Calculated properties

According to LAK on r²SCAN geometries, an O atom (bonded to 1 In, 1 Ga and 1 Zn; 2.93 Å from the defect) at interstitial H (charge -1; as H on metal; nearest metals In at 1.8 Å, Zn at 2.0 Å, Ga at 2.9 Å, Ga at 3.0 Å and Ga at 3.2 Å) in InGaZnO4 in the amorphous phase (remark: such values missed their lab check; a learned potential made the glass; usually not the lowest form at this charge; includes a lasting rearrangement of the glass) has an oxygen-17 quadrupolar coupling C_Q of 4.95 MHz.